{"compound": "freestanding (001)-oriented Hf0.5Zr0.5O2 thin film 6 cation layers thick, cut from the ferroelectric orthorhombic Pca2_1 phase", "system": "polar axis c, Hf and Zr in alternate planes, in-plane lattice relaxed, with areas as cut, with 1 × (OH⁻ added on the positive face and H⁺ added on the negative face) per 26 Å² cell", "method": "PBEsol on r2SCAN+rVV10 geometries", "remark": "not checked against measurements", "surface formation energy (mean of both faces, relative to the crystal and free H2O at 0 K) [J/m2]": 1.15, "E_rel w.r.t. monoclinic P21/c bulk and H2O(g) at 0 K [meV per cation]": 373.2, "E(parent bulk) − E(monoclinic P21/c bulk) [meV per cation]": 55.8}
{"compound": "freestanding (100)-oriented HfO2 thin film 6 cation layers thick, cut from the ferroelectric orthorhombic Pca2_1 phase", "system": "polar axis: c, adsorbed H2O: 2 per face, cell area: 25 Å²", "method": "LDA on r2SCAN+rVV10 geometries", "remark": "the same calculation in r2SCAN+rVV10 missed its lab check", "surface formation energy (mean of both faces, relative to the crystal and free H2O at 0 K) [J/m2]": -0.48, "average adsorption energy E_ads per H2O molecule, referenced to the clean slab (negative if favourable) [eV]": -1.888}
{"compound": "freestanding (001)-oriented ZrO2 thin film 6 cation layers thick, cut from the ferroelectric orthorhombic Pca2_1 phase", "system": "polar axis c, in-plane lattice relaxed, with areas as cut, with 1 × (OH⁻ added on the positive face and H⁺ added on the negative face) per 27 Å² cell", "method": "r2SCAN on r2SCAN+rVV10 geometries", "remark": "not checked against measurements", "surface formation energy (mean of both faces, relative to the crystal and free H2O at 0 K) [J/m2]": 1.20, "E_rel w.r.t. monoclinic P21/c bulk and H2O(g) at 0 K [meV per cation]": 381.9, "E(parent bulk) − E(monoclinic P21/c bulk) [meV per cation]": 50.0}